Calculated properties

crystal; symmetry; method; result
Li17In21O40; P1; DFT-r2SCAN; "density 5.96 g/cm³; energy above competing phases 26 meV/atom; cohesive energy 4.36 eV/atom"
LiBaCuF6; P312; r2SCAN+U; "density 4.13 g/cm³; energy above competing phases 20 meV/atom"
LiSc7Al(NH)(NH2)3F20; P1; DFT-r2SCAN; "density 2.85 g/cm³; energy above competing phases 50 meV/atom; cohesive energy 5.21 eV/atom"
Pb8Mo7O28(AsO4); P-4; DFT-r2SCAN; "density 6.89 g/cm³; energy above competing phases 20 meV/atom; cohesive energy 5.12 eV/atom; states at Fermi level 0.30 per eV per atom"